Computed values

crystal & case & method & remark & result \\
\hline
In-Ga-Zn oxide (amorphous, 1:1:4 metal atomic ratio) & O atom (bonded to 2 Ga and 2 Zn; 3.50 Å from the defect) at interstitial H (charge -1; as a hydroxyl; nearest metals Zn at 2.3 Å, Zn at 2.5 Å, Zn at 2.5 Å, Zn at 2.6 Å and Ga at 2.9 Å) & LAK on r2SCAN geometries & such values missed their lab check; a learned potential made the glass; it may ionize in a larger cell; metals trap two of the electrons, and in HSE06 such forms are almost never as stable as charge +1; includes a lasting rearrangement of the glass & ¹⁷O QCC (C_Q) -2.75 MHz \\
a-Ga2O3 & O atom (bonded to 3 Ga; 2.83 Å from the defect) at an O vacancy holding two H (charge +2; as one H on metal and a hydroxyl; the missing O was bonded to 3 Ga; nearest metals Ga at 1.7 Å, Ga at 2.1 Å, Ga at 2.9 Å, Ga at 3.3 Å and Ga at 3.4 Å) & r²SCAN & such values missed their lab check; a learned potential made the glass & ¹⁷O QCC (C_Q) 5.79 MHz; η_Q 0.43 \\
amorphous Ga-Zn oxide (Ga:Zn = 1:1) & O atom (bonded to 1 Ga and 3 Zn at 1.88 to 2.10 Å), defect-free, quenched sample 4 & r²SCAN & such values missed their lab check; a learned potential made the glass & ¹⁷O QCC (C_Q) 1.97 MHz; η_Q 0.41 \\
In-Ga-Zn oxide (amorphous, 3:2:1 metal atomic ratio) & O atom (bonded to 1 In and 2 Ga at 1.82 to 2.11 Å), melt-quench model no. 4, without defects & HSE06 on r2SCAN geometries & such values missed their lab check; a learned potential made the glass & ¹⁷O QCC (C_Q) 3.84 MHz \\
In-Ga-Zn oxide (amorphous, 5:1:6 metal atomic ratio) & O atom (bonded to 1 In and 3 Zn; 3.26 Å from the defect) at interstitial H (charge -1; as H on metal; nearest metals Zn at 1.6 Å, In at 2.6 Å, Zn at 2.7 Å, Ga at 3.1 Å and Zn at 3.1 Å) & LAK on r2SCAN geometries & such values missed their lab check; a learned potential made the glass; usually not the lowest form at this charge; includes a lasting rearrangement of the glass & ¹⁷O QCC (C_Q) 2.63 MHz \\
amorphous InGaO_x (In/Ga = 1/2) & O atom (bonded to 1 In and 2 Ga at 1.83 to 2.36 Å), melt-quench model no. 3, without defects & r²SCAN & such values missed their lab check; a learned potential made the glass & ¹⁷O QCC (C_Q) 5.19 MHz; η_Q 0.68 \\
amorphous InZnO_x (In/Zn = 1/2) & O atom (bonded to 1 In and 3 Zn; 3.38 Å from the defect) at an O vacancy holding one H (charge +1; as H on metal; the missing O was bonded to 4 Zn; nearest metals Zn at 1.9 Å, Zn at 1.9 Å, Zn at 2.4 Å, Zn at 3.1 Å and Zn at 3.2 Å) & r²SCAN & such values missed their lab check; a learned potential made the glass & ¹⁷O QCC (C_Q) -3.46 MHz; η_Q 0.85 \\
amorphous In-Ga oxide (In:Ga = 2:1) & O atom (bonded to 1 In and 2 Ga at 1.85 to 2.09 Å), defect-free, quenched sample 3 & r²SCAN & such values missed their lab check; a learned potential made the glass & ¹⁷O QCC (C_Q) 6.05 MHz; η_Q 0.22 \\